Calculated properties

compound & symmetry & theory & remark & magnetic moment [μB per atom] \\
\hline
monoclinic MgMnH₂F₆ & P2₁/c, No. 14 & r2SCAN+U & the magnetic order is undecided & 0.00 \\